formula & space group & system & method & remark & result \\
\hline
gallium(III) phosphide & - & rhodium-on-gallium substitution, charge +2 & r²SCAN & such values missed their lab check, which had only other elements; one k-point can split like atoms by about 0.3 eV & average initial-state P 2p core-level shift (CLS, binding-energy scale) from pristine bulk for 3 atoms in the shell 2.3 Å from the defect center, lower in value of the shell's 2 environments 1.17 eV; initial-state chemical shift of the phosphorus 2p binding energy, referenced to the perfect lattice, for the atom with the higher value of 2 distinct kinds lying 2.3 Å from the centre of the defect 1.24 eV; initial-state contribution to the Ga 2p XPS binding-energy shift from the pristine crystal, averaged over 3 atoms 3.8 Å from the defect centre 0.57 eV; initial-state contribution to the Ga 2p XPS binding-energy shift from the pristine crystal, averaged over 9 atoms 3.9 Å from the defect centre 0.55 eV \\
zinc-blende InP & F-43m & N on P's site next to O on P's site, charge -1 & r²SCAN & such values missed their lab check, which had only other elements; one k-point can split like atoms by about 0.3 eV & P 2p EB(defective) − EB(pristine) in the initial-state picture for an atom 5.6 Å from the defect centre -0.21 eV; P 2p EB(defective) − EB(pristine) in the initial-state picture for an atom 6.1 Å from the defect centre -0.24 eV; P 2p EB(defective) − EB(pristine) in the initial-state picture for an atom 6.4 Å from the defect centre -0.24 eV \\